Simulation summary

Task: estimate the PET-MAD, harmonic, on a structure that the potential relaxed and DFT didn't result for orthorhombic RaSnWO6 (radium tin tungsten oxide) (Pnma, #62).
Answer: lowest optical phonon at Γ (negative if imaginary) by a learned potential 48 cm⁻¹, highest phonon at Γ without the LO shift by a learned potential 922 cm⁻¹, lowest phonon among the waves that double the cell (negative if imaginary) by a learned potential 32 cm⁻¹, most imaginary phonon (negative, or 0 if there is none) by a learned potential 0 cm⁻¹, top of the phonon spectrum by a learned potential 927 cm⁻¹ and mean phonon frequency by a learned potential 335 cm⁻¹

Task: estimate the PET-MAD, harmonic, on a structure that the potential relaxed and DFT didn't result for orthorhombic Al2ZnSiO6 (Cmce, #64).
Answer: lowest optical phonon at Γ (negative if imaginary) by a learned potential 93 cm⁻¹, highest phonon at Γ without the LO shift by a learned potential 986 cm⁻¹, lowest phonon among the waves that double the cell (negative if imaginary) by a learned potential 76 cm⁻¹, most imaginary phonon (negative, or 0 if there is none) by a learned potential 0 cm⁻¹, top of the phonon spectrum by a learned potential 1056 cm⁻¹ and mean phonon frequency by a learned potential 475 cm⁻¹

Task: estimate the PET-MAD, harmonic, on a structure that the potential relaxed and DFT didn't result for trigonal ScIn5O4 (scandium indium oxide) (P-3m1, #164).
Answer: lowest optical phonon at Γ (negative if imaginary) by a learned potential -16 cm⁻¹, highest phonon at Γ without the LO shift by a learned potential 592 cm⁻¹, lowest phonon among the waves that double the cell (negative if imaginary) by a learned potential -12 cm⁻¹, most imaginary phonon (negative, or 0 if there is none) by a learned potential -16 cm⁻¹ and top of the phonon spectrum by a learned potential 592 cm⁻¹

Q: What does PET-MAD, harmonic, on a structure that the potential relaxed and DFT didn't give for orthorhombic Sc2WN4 (scandium tungsten nitride) (Pnma, #62)?
A: The lowest optical phonon at Γ (negative if imaginary) by a learned potential is 71 cm⁻¹, the highest phonon at Γ without the LO shift by a learned potential is 913 cm⁻¹, the lowest phonon among the waves that double the cell (negative if imaginary) by a learned potential is 50 cm⁻¹, the most imaginary phonon (negative, or 0 if there is none) by a learned potential is 0 cm⁻¹, the top of the phonon spectrum by a learned potential is 923 cm⁻¹ and the mean phonon frequency by a learned potential is 400 cm⁻¹.

Q: What does PET-MAD, harmonic, on a structure that the potential relaxed and DFT didn't give for hexagonal NbNi2As3 (niobium nickel arsenide) (P-6m2, #187)?
A: The lowest optical phonon at Γ (negative if imaginary) by a learned potential is 109 cm⁻¹, the highest phonon at Γ without the LO shift by a learned potential is 253 cm⁻¹, the lowest phonon among the waves that double the cell (negative if imaginary) by a learned potential is 54 cm⁻¹, the most imaginary phonon (negative, or 0 if there is none) by a learned potential is 0 cm⁻¹, the top of the phonon spectrum by a learned potential is 271 cm⁻¹ and the mean phonon frequency by a learned potential is 176 cm⁻¹.

Task: estimate the PET-MAD, harmonic, on a structure that the potential relaxed and DFT didn't result for orthorhombic CoInF7 (cobalt indium fluoride) (Pnma, #62).
Answer: lowest optical phonon at Γ (negative if imaginary) by a learned potential 29 cm⁻¹, highest phonon at Γ without the LO shift by a learned potential 714 cm⁻¹, lowest phonon among the waves that double the cell (negative if imaginary) by a learned potential 26 cm⁻¹, most imaginary phonon (negative, or 0 if there is none) by a learned potential 0 cm⁻¹, top of the phonon spectrum by a learned potential 717 cm⁻¹ and mean phonon frequency by a learned potential 314 cm⁻¹

Q: What does PET-MAD, harmonic, on a structure that the potential relaxed and DFT didn't give for monoclinic V2Au3P3 (vanadium gold phosphide) (C2/m, #12)?
A: The lowest optical phonon at Γ (negative if imaginary) by a learned potential is 6 cm⁻¹, the highest phonon at Γ without the LO shift by a learned potential is 422 cm⁻¹, the lowest phonon among the waves that double the cell (negative if imaginary) by a learned potential is 3 cm⁻¹ and the top of the phonon spectrum by a learned potential is 443 cm⁻¹.

Q: What does PET-MAD, harmonic, on a structure that the potential relaxed and DFT didn't give for monoclinic Ir2MoO7 (iridium molybdenum oxide) (P21/c, #14)?
A: The lowest optical phonon at Γ (negative if imaginary) by a learned potential is 12 cm⁻¹, the highest phonon at Γ without the LO shift by a learned potential is 1000 cm⁻¹, the lowest phonon among the waves that double the cell (negative if imaginary) by a learned potential is 4 cm⁻¹, the most imaginary phonon (negative, or 0 if there is none) by a learned potential is 0 cm⁻¹, the top of the phonon spectrum by a learned potential is 1000 cm⁻¹ and the mean phonon frequency by a learned potential is 403 cm⁻¹.